Calculated properties

When one Ca atom on free-standing graphene with a six-atom hole (one ring) whose 6 rim atoms are replaced by N (where it lands) is calculated with r2SCAN+rVV10 (remark: the spin state depends on the k-mesh), the Hirshfeld magnetic moment of Ca is 0.01 μ_B and the net magnetic moment (spin) is 0.61 μ_B.